Computed values

- Ru3Zn (Pmmm): r²SCAN density of states within about 0.2 eV of the Fermi energy 0.909 states/eV per atom, mean Fermi velocity ⟨v<sub>F</sub>⟩ 4.186 10⁵ m/s, intraband plasma frequency ω<sub>p</sub> (isotropic average) 6.278 eV, direction-averaged ρλ 6.502 10⁻¹⁶ Ω m²
- rhombohedral BaPdSn<sub>2</sub> (R-3m, no. 166): PBEsol density of states within about 0.2 eV of the Fermi energy 0.373 states/eV per atom, mean Fermi velocity ⟨v<sub>F</sub>⟩ 6.470 10⁵ m/s, Hill shear modulus 27.24 GPa, Young's modulus (Voigt–Reuss–Hill average) 70.32 GPa, elastic constant C<sub>11</sub> 113.9 GPa, elastic constant C<sub>12</sub> 44.96 GPa
- tetragonal CeAgO (P4/nmm, no. 129): PBEsol+U density of states within about 0.2 eV of the Fermi energy 0.216 states/eV per atom, spin polarization near the Fermi level 39.02 %, largest local magnetic moment (spin contribution) 0.933 μB
- PdAu2Sn4 (R-3m), +1% uniaxial strain along [0001]: LDA density of states within about 0.2 eV of the Fermi energy 0.426 states/eV per atom
- tetragonal PtCu (P4mm, no. 99): vdW-DF density of states within about 0.2 eV of the Fermi energy 0.849 states/eV per atom
- orthorhombic La<sub>3</sub>As<sub>2</sub>S (Immm, no. 71): PBEsol density of states within about 0.2 eV of the Fermi energy 0.303 states/eV per atom, Hill shear modulus 43.83 GPa, Young's modulus (Voigt–Reuss–Hill average) 110.5 GPa, ν<sub>H</sub> 0.260, polycrystalline longitudinal sound velocity 4.712 km s⁻¹, speed of sound (shear waves, polycrystal) 2.682 km s⁻¹
- tetragonal Y<sub>3</sub>Au<sub>2</sub>In (P4/mmm, no. 123), (100) in-plane biaxial strain of -2%: r2SCAN+SOC density of states within about 0.2 eV of the Fermi energy 0.562 states/eV per atom, energy difference ΔE with respect to the unstrained lattice 6.864 meV/atom, mean in-plane normal stress in the tension-positive convention -2.187 GPa
- tetragonal AgNi<sub>2</sub>VS<sub>4</sub> (P-42m, no. 111), uniaxially strained by -1.2% along [110]: r²SCAN density of states within about 0.2 eV of the Fermi energy 0.532 states/eV per atom, spin polarization near the Fermi level -97.28 %, largest local magnetic moment (spin contribution) 0.753 μB, energy difference ΔE with respect to the unstrained lattice 0.208 meV/atom, uniaxial stress (tension positive) -0.282 GPa